First-principles data

According to LDA+U, a (110) slab of vanadium gallium oxide (VGaO3) (space group Cmcm, no. 63) (film thickness 9.0 Å) (remark: not the ground state) has a net moment of 0.3 μB per atom.